Calculated properties

Task: estimate the r²SCAN+rVV10 result for W(CO)6 adsorbed on W(110), with half a layer of O in threefold hollows (2×1) (coverage 0.88 per nm², intact) (remark: at best metastable, as a reacted form is lower in r2SCAN+rVV10).
Answer: deformation energy of the substrate 0.54 eV, distortion energy of the adsorbate, E$_{dist}$,ads 3.71 eV, E$_{int}$ between the deformed adsorbate and surface -5.32 eV and nonlocal dispersion contribution to the adsorption energy -0.94 eV

Q: What does HISS + transition-state theory with a kT/h prefactor give for an O vacancy near the interface of Al2O3 on cation-terminated In0.5Ga0.5As(001) (0.0 Å into the amorphous Al2O3 from interface 2, the lower cation-terminated (001) face of In0.5Ga0.5As against Al2O3, total charge +1, reaction: H in the O vacancy → the vacancy + H on a nearby anion) (remark: one path at one site in one model; not checked against measurements)?
A: The log₁₀ of the forward reaction rate (s⁻¹) including zero-point energy at 125 °C is -12.1 and the log₁₀ of the forward reaction rate (s⁻¹) including zero-point energy at 400 °C is -1.7.

Q: What does rev-vdW-DF2 give for the reaction Hf(CpH)Cl* → Hf(CpH)* + Cl* on Hf/N-terminated HfN(100) (remark: this method missed its lab check)?
A: The forward barrier E$_{a}$,fwd, referenced to the adsorbed reactant is 0.91 eV.

Q: What does r²SCAN+rVV10 give for the etch step CF3I(g) → CF3 (on 1 O) + I (on 2 Zn) (CF3I breaking its C-I bond) on bare wurtzite ZnO(10-10) (1.34 nm² cell) (remark: not checked against measurements)?
A: The pre-reaction adsorption energy (negative = favorable) is -0.92 eV and the reaction energy from separated reactants to product is -3.09 eV.

Task: estimate the PBEsol at r²SCAN's lattice result for a complex of a Si dopant on a Zr site and the F interstitial (Si$_\text{Zr}$–F$_\text{i}$) in m-zirconia (charge -1, C1 symmetry, local vibrational mode: the 2nd highest of 4, mainly a stretch of O-Si) (remark: its lab check passed, but had no case like this).
Answer: harmonic wavenumber 1013 1/cm

Q: What does transition-state theory on PBEsol with r²SCAN+rVV10's prefactor give for a single adatom of Co at a step of type A (square microfacet) on Mg(0001) (remark: the same calculation in r2SCAN+rVV10 missed its lab check on barriers; the adatom is metastable, as it's lower once it enters or rearranges the surface; the prefactor is assumed, and may be tenfold off; only a scale, as the barrier is under 3 kT)?
A: The per-path rate constant for interlayer exchange down the step at 25 °C is 1.2e+11 s⁻¹, the per-path rate constant for interlayer exchange down the step at 100 °C is 2e+11 s⁻¹, the per-path rate constant for interlayer exchange down the step at 250 °C is 3.7e+11 s⁻¹ and the per-path rate constant for interlayer exchange down the step at 400 °C is 5.2e+11 s⁻¹.

Task: estimate the TASK on r²SCAN geometries result for P-4m2 GaAlAs$_{2}$ with 6.8×10²⁰ Be atoms/cm³ occupying 6.25% of the Al positions (ordered alloy, neutral dopants in a periodic supercell, undoped r2SCAN lattice parameters, without SOC) (remark: the same calculation in HSE06 missed its lab check).
Answer: optical effective mass of the undoped host at the same hole concentration in the rigid-band approximation 0.479 m₀ and bare plasma energy for the same number of holes in the rigid bands of the undoped host 1.40 eV

Task: estimate the r²SCAN+rVV10 with PBEsol's Born charges and ε∞ result for a CaTiO$_{3}$/CaZrO$_{3}$ superlattice (perovskite structure, (111) orientation) (2 and 2 cation planes in turn, stress-free, space group Pc, pseudocubic axes a ≤ b ≤ c, single domain at 0 K and fixed strain) (remark: this method missed its lab check; r2SCAN+rVV10 overestimates undoped CaTiO3's permittivity).
Answer: lowest principal static dielectric constant 65.8, intermediate principal static dielectric constant 85.3 and static dielectric constant ε$_{s}$ (largest principal component) 94.7

Q: What does r²SCAN give for a Ga dopant on a Mo site (Ga$_\text{Mo}$) in orthorhombic dimolybdenum carbide [Pbcn, No. 60] (element-rich limits at μ$_{i}$ = μ$_{i}$(pure element) or where a vacancy formation energy reaches zero, other compounds neglected) (remark: not checked against measurements)?
A: The Ga impurity formation energy in the Mo-rich limit, referenced to bulk Ga is 1.74 eV and the Ga impurity formation energy in the C-rich limit, referenced to bulk Ga is 1.48 eV.

Q: What does HISS give for interstitial-type Ag defect near the boundary of non-crystalline HfO$_{2}$ on non-crystalline InGaZn$_{4}$O$_{7}$ (3.7 Å deep in a-InGaZn$_{4}$O$_{7}$ from interface 2, 4 O bonded in charge state +5, 3 O + 3 Zn bonded in charge state +1) (remark: one site in one model; includes a wider rearrangement of the stack; involves a charge at which the stack's own anions bond to each other; the defect moves or rebonds away from this site; its depth differs with its charge)?
A: The +3/+1 trap level above the valence band edge of amorphous InGaZn$_{4}$O$_{7}$ is 1.53 eV.

Q: What does one-shot HSE06 on r²SCAN+rVV10 orbitals and geometries give for a substrate-free ZrO$_{2}$ film 6 cation layers thick, cut parallel to the (101) plane of the tetragonal P42/nmc crystal (indexed on a 3.6 × 3.6 × 5.2 Å cell, with 2 H2O taken up on each face, doped with 1 Ti for Zr per 45 Å² cell, dopants in the second cation layer) (remark: not checked against measurements)?
A: The solution energy relative to rutile TiO$_{2}$ and monoclinic ZrO$_{2}$ is 0.178 eV per Ti.

Task: estimate the HSE result for a complex of a Na dopant on a Zn site and a S vacancy defect (Na$_\text{Zn}$–Vac$_\text{S}$) in zinc-blende ZnS (most stable configuration of each charge state) (remark: not checked against measurements).
Answer: defect level E(+1/-1) − E$_{v}$, hydrostatic strain with ΔV/V₀ = -1.5% 1.953 eV, defect level E(+1/-1) − E$_{v}$, hydrostatic strain with ΔV/V₀ = +1.5% 2.190 eV, charge transition level ε(+1/-1) relative to the VBM at -2% biaxial strain in the (001) plane, most favorable defect orientation 1.890 eV, charge transition level ε(+1/-1) relative to the VBM at +2% biaxial strain in the (001) plane, most favorable defect orientation 2.110 eV, CTL (+1/-1) from the valence band edge at -1% strain, [110] uniaxial loading, most favourable orientation 1.992 eV and CTL (+1/-1) from the valence band edge at +1% strain, [110] uniaxial loading, most favourable orientation 2.077 eV

Q: What does r²SCAN+rVV10 give for the band of the Si-O stretch of OH bonded to Si (mixed with the motion of the slab's own bonds; bend of OH bonded to Si; the higher in wavenumber of 2 such; 6 modes per cell) at the reacting site after the step Hf-O-H* + HfCl4 → Hf-O-HfCl3* + HCl (earlier: HfCl4 binds at O-H and loses Cl as HCl, then H2O replaces the grafted group's Cl with OH, releasing HCl (three times)) on α-cristobalite SiO$_{2}$(101) with a single-silanol density of 4.9 nm⁻² (1.6 nm² surface cell) (remark: the product may have lower forms)?
A: The mean bond length ⟨r⟩ of the stretching bonds is 1.619 Å, the Cartesian force constant of the bonded pair projected onto the bond axis is 28.2 eV/Å² and the contrib. of named motion to band is 59 %.

Q: What does ωB97X-D3(BJ) give for the transition state for conversion of SiBr$_{4}$ and (CH$_{3}$)$_{3}$CNH$_{2}$ into SiBr$_{3}$NHC(CH$_{3}$)$_{3}$ and HBr by homogeneous vapor-phase protonolysis (reaction path with 2S+1 = 1)?
A: The bond-forming H···Br distance is 2.02 Å and the Mayer bond order between the bond-forming H and Br atoms is 0.32.

Task: estimate the rev-vdW-DF2 result for WCl$_{6}$(ads) → WCl$_{5}$(ads) + Cl(ads) on Si-terminated tetragonal WSi$_{2}$(112), CH$_{3}$-precovered at 4.8 nm⁻² (supercell area of 1.24 nm²) (remark: this method missed its lab check on clean surfaces' barriers; includes a transfer of charge that depends on the cell, and is probably overstated; the barrier may be too high, as the path starts above the reactants' lowest state; the layer rearranges into a higher form than its reference, and a lower one may exist).
Answer: forward barrier E$_{a}$,fwd, referenced to the adsorbed reactant 0.69 eV

Q: What does r²SCAN+rVV10 give for initially bare diamond(100), with symmetric dimers (2×1), after adsorbing 7.9 HF per nm² (1.01 nm² supercell) (remark: r2SCAN+rVV10's magnetism here may be an artefact)?
A: The total number of ruptured back bonds in the cell is 0.

Q: What does ωB97X-D3(BJ) give for the homogeneous gas reaction in which ReF$_{6}$ and SiH$_{2}$Cl$_{2}$ swap ligands to yield ReHF$_{5}$ and SiHCl$_{2}$F?
A: The r(Re–H) for the bond formed in the first product is 1.64 Å, the Mayer bond order of the first product's new rhenium–hydrogen bond is 0.95, the Hirshfeld charge q(Re) in the first product is 0.83 e, the interatomic distance R(Si-F) of the newly created bond in the second product is 1.59 Å, the Mayer bond order of the new Si-F bond in the second product is 1.15 and the Hirshfeld charge on Si in the second product is 0.43 e.

Task: estimate the r²SCAN+rVV10 result for the reaction CH3* + H* → CH4(g) (recombinative desorption) at two bonded surface atoms (In-CH3 and N-H) on otherwise adsorbate-free InN(11$\bar{2}$0) surface (1.40 nm² supercell) (remark: the saddle covers only a later part of the step; the surface rearranged as it relaxed).
Answer: Bader charge of the reacting N atom at the transition state -1.45 e, Bader charge of the reacting In atom at the transition state 1.41 e, Bader charge of the reacting H atom at the transition state 0.38 e and Bader charge of the reacting C atom at the transition state -0.41 e

Q: What does GGA-PBEsol give for the Ge impurity on the (111) surface of cubic copper [Fm$\bar{3}$m, No. 225] ((557) vicinal, no reconstruction, ⟨110⟩/{100} steps, terrace width 12.4 Å, Ge terrace adatom (fcc hollow), Ge–Ge separation 7.6 Å along the step direction) (remark: converged only to about 0.04 eV)?
A: The work function minus that of the bare surface is -0.02 eV.

Task: estimate the G0W0@r²SCAN + r²SCAN relaxation energies result for the Pt interstitial (Pt$_\text{i}$) in B-niobium pentoxide [C2/c, No. 15] (remark: a lower state may be missing; spin-orbit coupling matters here, and is left out; less sure for a partly filled d or f shell; an unsure finite-size correction; a charge may not be stable; the host's gap is unsure; not converged with the cell's size; not checked against measurements).
Answer: transition level ε(5+/4+) measured from the VBM 0.30 eV

Q: What does DFT-LDA give for La-substituted rutile TiO$_{2}$ (8-f.u. supercell, 2 La_Ti, 1 oxygen vacancy) ((110) layer lattice-matched by strain to SnO$_{2}$, lowest in energy of the arrangements tried, space group P1, parent rutile cell axes with a ≤ b) (remark: the same calculation in r2SCAN+rVV10 missed its lab check; the rutile cell is probably only metastable; the rutile cell is partly reconstructed; functionals disagree on how polar it is; for one orientation of the dopants; the film keeps a shear from its dopants' order; r2SCAN+rVV10 missed a lab check of how strain shifts anatase's soft mode; undoped rutile TiO2 comes out much too soft)?
A: The soft-mode fraction of the ionic dielectric tensor component ε$_{ion}$,bb is 0.09.

Task: estimate the r²SCAN on HSE06 geometries result for a complex of a Ge dopant on a La site and a Si dopant on a La site (Ge$_\text{La}$–Si$_\text{La}$) in hexagonal lanthanum oxide [P$\bar{3}$m1, No. 164] (q = -1, S = 1/2, approximately C1 symmetry) (remark: this charge is never the stable one).
Answer: integrated spin density summed over all Ge sites 0.50 electrons, integrated spin density summed over all La sites 0.18 electrons, integrated spin density summed over all O sites 0.31 electrons and integrated spin density summed over all Si sites 0.00 electrons

Task: estimate the harmonic transition-state theory on optB88-vdW//rev-vdW-DF2 result for the reaction SiI3CH3* → CH3* + SiI3* on Si-terminated ZrSi2(021) (axes c < a < b) (remark: the same calculation in rev-vdW-DF2 missed its lab check on barriers; the path may rise further; only an estimate, as no saddle converged; further bonds break past the saddle).
Answer: log10 k$_{fwd}$ (s⁻¹) at 200 °C 10.9, log10 k$_{fwd}$ (s⁻¹) at 300 °C 11.2, log10 k$_{fwd}$ (s⁻¹) at 400 °C 11.4, log10 of the site-normalized backward rate constant in s⁻¹ at unit coverages, 300 °C 1.5 and reactive sticking coefficient at 300 °C (log10) 0.0

Q: What does PBEsol + harmonic transition-state theory on rescaled r²SCAN geometries and vibrations give for an excess fluorine atom in a-Ti$_{35}$Si$_{22}$N$_{43}$ (without quantum tunnelling, averaged across cells) (remark: not checked against measurements; the glass itself settled at a site, which makes this unsure; a site's energy may be too low, if the glass itself settled; a most stable site has a host atom moved to another place, and a lower one may have been missed; for H in metallic glasses such barriers are mostly above the measured ones; a learned potential made the glass; may be off by several orders of magnitude)?
A: The diffusion coefficient at 25 °C as log₁₀(D/(m²/s)) is -49.0 and the diffusion coefficient at 100 °C as log₁₀(D/(m²/s)) is -40.5.

Q: What does binary-encounter-Bethe (BEB) theory on G0W0 levels//ωB97X-D3(BJ) give for gaseous IF2 (name: iodine difluoride) (remark: not checked against measurements)?
A: The Maxwellian electron-impact ionization rate coefficient at T$_{e}$ = 2 eV is 8.2e-17 m³/s, the Maxwellian electron-impact ionization rate coefficient at T$_{e}$ = 3 eV is 8.4e-16 m³/s, the Maxwellian electron-impact ionization rate coefficient at T$_{e}$ = 5 eV is 6.6e-15 m³/s and the Maxwellian electron-impact ionization rate coefficient at T$_{e}$ = 10 eV is 3.9e-14 m³/s.

Q: What does rev-vdW-DF2 give for interstitial B beneath the Al-terminated (110) surface of γ-TiAl (indices of the four-atom cell, 1.5 B atoms/nm², most stable site 2.15 to 5 Å deep) (remark: this method missed its lab check on pure metals)?
A: The absorption energy of B relative to BH$_{3}$(g) − 3/2 H$_{2}$(g) (negative = exothermic) is -0.85 eV and the energy referenced to boron adsorbed on the surface is -0.47 eV.

Task: estimate the LC-ωPBE-D3(BJ)/SMD//B3LYP-D4 result for Sn–N bond cleavage in SnF$_{3}$-NHSn(OH)$_{3}$ (a cluster model of an oxidized tin nitride surface) by OH⁻ in aqueous solution (hydrolysis in 1 M etchant with 3 extra explicit solvent waters) (remark: this method missed its lab check; no saddle was found, so a constrained structure stands in for it; includes the metal's uptake of water; the metal may hold too few waters; forms with a further bridge, which can be much lower, were left out).
Answer: free energy barrier to Sn–N bond breaking measured from the isolated reactants at 25 °C -148.0 kJ mol⁻¹

Q: What does r²SCAN ΔSCF on r²SCAN+rVV10 geometries give for an N atom (bonded to 2 C and Hf) of intact adsorbed Hf(NMe2)4 on bare β-Ga2O3(010) (coverage 0.73 per nm²) (remark: its lab check passed, but had no case like this; the surface is metastable, as it has a lower form; partly dissociated, with a bond stretched by over 18%; a bond of the surface opens)?
A: The BE(N 1s) relative to E$_{vac}$ of the surface prior to adsorption (single-line experimental calibration) is 403.62 eV.

Task: estimate the ωB97M-V/SMD//B3LYP-D4 result for Si-Si scission by OH⁻(aq) (Si model cluster: SiF$_{3}$-SiH(SiH$_{3}$)$_{2}$) (3 additional explicit H₂O, etchant at 1 mol L⁻¹, associative reaction path) (remark: this method missed its lab check; no saddle was found, so a constrained structure stands in for it).
Answer: Gibbs free energy of the first transition state (Si-O bond formation and H transfer) relative to the separated reactants at 25 °C 30.6 kJ mol⁻¹

Task: estimate the HSE result for the Cl-decorated V_N near the interface between SiO$_{2}$ and GaN(1$\bar{1}$00) (0.5 Å deep in GaN, measured from interface 1) (remark: one site in one model; includes a wider rearrangement of the stack; its depth differs with its charge; this method missed its lab check).
Answer: ε(+2/0) − E$_{VBM}$, GaN 2.34 eV

Q: What does ωB97M-V//ωB97X-D3(BJ) give for gaseous MoMe6 (name: hexamethylmolybdenum) (remark: not checked against measurements; unsure, as CCSD(T) disagrees)?
A: The adiabatic ionization potential (cation consists of loosely bound fragments) is 5.35 eV.

Q: What does PBEsol at r²SCAN's lattice give for a complex of the H interstitial and the H interstitial (H$_\text{i}$–H$_\text{i}$) in zinc-blende ZnSe (tetragonal (D2d) defect with net charge 0)?
A: The H–H bond length at the defect (64-site supercell, single k-point) is 0.773 Å.